{"formula": "YLu", "sg": "P-6m2", "case": "1 + 1 superlattice", "xc": "r²SCAN", "electronic DOS in a window of about ±0.4 eV centered on the Fermi energy [states/eV per atom]": 1.562}
{"formula": "Nb2NiRu", "sg": "P4/mmm", "case": "1 + 1 superlattice", "xc": "r²SCAN", "electronic DOS in a window of about ±0.4 eV centered on the Fermi energy [states/eV per atom]": 0.884}
{"formula": "FeCoC", "sg": "P2_12_12", "case": "2 + 2 superlattice", "xc": "r²SCAN", "electronic DOS in a window of about ±0.4 eV centered on the Fermi energy [states/eV per atom]": 0.769, "spin polarization near the Fermi level [%]": -48.78, "largest atomic spin magnetic moment [μB]": 1.998}
{"formula": "SrNiS3", "sg": "P6_3/mmc", "xc": "OFR2", "electronic DOS in a window of about ±0.4 eV centered on the Fermi energy [states/eV per atom]": 0.455}
{"formula": "LaAuSbBi", "sg": "Pmm2", "xc": "WC", "electronic DOS in a window of about ±0.4 eV centered on the Fermi energy [states/eV per atom]": 0.327}
{"formula": "YHoGa4", "sg": "F-43m", "case": "1 + 1 superlattice", "xc": "BEEF-vdW", "electronic DOS in a window of about ±0.4 eV centered on the Fermi energy [states/eV per atom]": 1.140, "spin polarization near the Fermi level [%]": -56.82, "largest atomic spin magnetic moment [μB]": 3.420}
{"formula": "Zn2Pt3", "sg": "R-3m", "xc": "GGA-PBEsol", "electronic DOS in a window of about ±0.4 eV centered on the Fermi energy [states/eV per atom]": 0.767}
{"formula": "Rh2PtTi4", "sg": "R-3m", "xc": "GGA-PBEsol", "electronic DOS in a window of about ±0.4 eV centered on the Fermi energy [states/eV per atom]": 1.104, "G_Hill [GPa]": 42.56, "E_Hill [GPa]": 117.7, "stiffness matrix element C11 [GPa]": 253.8, "stiffness matrix element C12 [GPa]": 164.5, "stiffness matrix element C13 [GPa]": 120.4}
{"formula": "Nb2SeS", "sg": "Pmm2", "case": "1 + 1 superlattice", "xc": "GGA-PBEsol", "electronic DOS in a window of about ±0.4 eV centered on the Fermi energy [states/eV per atom]": 0.591}
{"formula": "WIr2", "sg": "C2/m", "xc": "vdW-DF3-opt1", "electronic DOS in a window of about ±0.4 eV centered on the Fermi energy [states/eV per atom]": 0.826}
{"formula": "Ba2PtCuSb2", "sg": "P-6m2", "xc": "MGGAC", "electronic DOS in a window of about ±0.4 eV centered on the Fermi energy [states/eV per atom]": 0.323}
{"formula": "HfSnPb", "sg": "Amm2", "case": "1 + 1 superlattice", "xc": "LAK", "electronic DOS in a window of about ±0.4 eV centered on the Fermi energy [states/eV per atom]": 0.368}
{"formula": "AgPtB", "sg": "P-6m2", "case": "2 + 2 superlattice", "xc": "HISS", "electronic DOS in a window of about ±0.4 eV centered on the Fermi energy [states/eV per atom]": 0.198}
{"formula": "BaCu3Si", "sg": "P4/nmm", "xc": "DFT-LDA", "electronic DOS in a window of about ±0.4 eV centered on the Fermi energy [states/eV per atom]": 0.471}
{"formula": "rutile NbO2", "xc": "SCAN+rVV10", "electronic DOS in a window of about ±0.4 eV centered on the Fermi energy [states/eV per atom]": 0.428}
{"formula": "ZrVPt4Ga2", "sg": "P-3m1", "case": "2 + 2 superlattice", "xc": "WC", "electronic DOS in a window of about ±0.4 eV centered on the Fermi energy [states/eV per atom]": 0.571}
{"formula": "Y3Ru2Cd", "sg": "P4/mmm", "xc": "WC", "remark": "doubtful: the average over energy may be far from the value at the Fermi level itself, and can even change the other way", "electronic DOS in a window of about ±0.4 eV centered on the Fermi energy [states/eV per atom]": 0.618}
{"formula": "AgCu2Br4", "sg": "P-42m", "xc": "GFN1-xTB (tight binding)", "electronic DOS in a window of about ±0.4 eV centered on the Fermi energy [states/eV per atom]": 2.305}
{"formula": "Sn4S4Se3Te", "sg": "P3m1", "xc": "rev-vdW-DF2", "electronic DOS in a window of about ±0.4 eV centered on the Fermi energy [states/eV per atom]": 0.213}
{"formula": "HfW2N", "sg": "P4/nmm", "xc": "HSEsol", "electronic DOS in a window of about ±0.4 eV centered on the Fermi energy [states/eV per atom]": 0.377}
{"formula": "Sc3BiSbTe", "sg": "P2/m", "case": "1 + 1 superlattice", "xc": "r²SCAN", "electronic DOS in a window of about ±0.4 eV centered on the Fermi energy [states/eV per atom]": 0.448}
{"formula": "Sc4RuCo", "sg": "I422", "xc": "r²SCAN", "electronic DOS in a window of about ±0.4 eV centered on the Fermi energy [states/eV per atom]": 0.937}
{"formula": "Pd2AlGa", "sg": "P4/mmm", "case": "1 + 1 superlattice", "xc": "DFT-LDA", "electronic DOS in a window of about ±0.4 eV centered on the Fermi energy [states/eV per atom]": 0.356, "G_Hill [GPa]": 40.28, "E_Hill [GPa]": 112.3, "Voigt-Reuss-Hill Poisson ratio ν_VRH": 0.395, "longitudinal wave speed cL in a polycrystal [km/s]": 5.000, "vt (polycrystal) [km/s]": 2.086}
{"formula": "VPdIr2Pt2", "sg": "C2/m", "case": "1 + 1 superlattice", "xc": "GGA-PBEsol", "electronic DOS in a window of about ±0.4 eV centered on the Fermi energy [states/eV per atom]": 1.184}
{"formula": "MoWCoNi", "sg": "P4/nmm", "case": "1 + 1 superlattice", "xc": "SCAN+rVV10", "electronic DOS in a window of about ±0.4 eV centered on the Fermi energy [states/eV per atom]": 0.617, "spin polarization near the Fermi level [%]": 27.62, "largest atomic spin magnetic moment [μB]": 1.304}
{"formula": "B2 MoW", "case": "1 + 1 superlattice", "xc": "TPSS", "electronic DOS in a window of about ±0.4 eV centered on the Fermi energy [states/eV per atom]": 0.533}
{"formula": "CrAu5", "sg": "Cmmm", "xc": "r²SCAN", "electronic DOS in a window of about ±0.4 eV centered on the Fermi energy [states/eV per atom]": 0.354, "spin polarization near the Fermi level [%]": 10.88, "largest atomic spin magnetic moment [μB]": 3.949}
{"formula": "NdCd", "sg": "Pm-3m", "xc": "LDA+U", "remark": "doubtful: the run may have ended in a false, metastable or unconverged electronic or spin state", "electronic DOS in a window of about ±0.4 eV centered on the Fermi energy [states/eV per atom]": 0.846, "spin polarization near the Fermi level [%]": 20.32, "largest atomic spin magnetic moment [μB]": 3.870}
{"formula": "MoPdNi2Ge2", "sg": "P4mm", "xc": "optB88-vdW", "remark": "doubtful: the average over energy may be far from the value at the Fermi level itself, and can even change the other way", "electronic DOS in a window of about ±0.4 eV centered on the Fermi energy [states/eV per atom]": 0.789}
{"formula": "Fe2CoNi4W", "sg": "P4/mmm", "case": "1 + 1 superlattice", "xc": "WC", "electronic DOS in a window of about ±0.4 eV centered on the Fermi energy [states/eV per atom]": 0.922, "spin polarization near the Fermi level [%]": -49.41, "largest atomic spin magnetic moment [μB]": 2.601}
{"formula": "Ir2PtNi", "sg": "I-4m2", "xc": "HSE", "electronic DOS in a window of about ±0.4 eV centered on the Fermi energy [states/eV per atom]": 0.764}
{"formula": "MnRuAs2P2", "sg": "P2/m", "case": "1 + 1 superlattice", "xc": "r²SCAN", "electronic DOS in a window of about ±0.4 eV centered on the Fermi energy [states/eV per atom]": 0.289, "spin polarization near the Fermi level [%]": -35.79}